formula & method & log10 of the forward rate constant in s⁻¹ (200 °C) & log10 of the forward rate constant in s⁻¹ (300 °C) & log10 of the forward rate constant in s⁻¹ (400 °C) & log10 of the backward rate constant in s⁻¹ (300 °C, per site at unit coverages) & log10 of the reaction probability per collision from the gas (300 °C) \\
\hline
C₂H₄* → 2 CH₂* on Mo(110) & harmonic transition-state theory on RPBE//rev-vdW-DF2 & 4.1 & 5.7 & 6.9 & 2.1 & -2.8 \\